| Compound | Symmetry | Method | Cell volume per atom [Å³/atom] |
|---|---|---|---|
| SrPdZn | Pnma | PET-OMat-S (machine-learned potential) | 23 |
| LiAgC2 | P-6m2 | PET-OMAD-S (machine-learned potential) | 16 |
| CaZn3RuO6 | R-3c | SevenNet-l3i5 (machine-learned potential) | 13 |
| ZrNb2C3 | Immm | PBEsol | 12 |